DFT results

CuBC4N4 (P-43m), Ga atom occupying a Cu lattice site, 1 in 4; PBEsol+D3(BJ); total spin moment per cell 2 Bohr magnetons; maximum site-projected spin moment 0.130 Bohr magnetons
In5GaP5Sb (Pmm2), Si atom occupying a P lattice site (site 3 of 5), 1 in 20; PBEsol (remark: doubtful); total spin moment per cell 0.337 Bohr magnetons; maximum site-projected spin moment 0.047 Bohr magnetons
ZrS3 (P21/m), Bi atom occupying a Zr lattice site, 1 in 8; MVS; total spin moment per cell 0.995 Bohr magnetons; maximum site-projected spin moment 0.130 Bohr magnetons
RbScTl2Cl6 (R3), Zn atom occupying a Tl lattice site (site 1 of 2), 12.5% Zn; PBEsol; total spin moment per cell 0.997 Bohr magnetons; maximum site-projected spin moment 0.238 Bohr magnetons